Calculated properties

[hybrid DFT (HSE06)] Sc2NiAl4Ge2 [I4/mmm], (001) surface, 9.3 Å film: electronic density of states near the Fermi level (within about 0.2 eV) = 0.454 states/eV per atom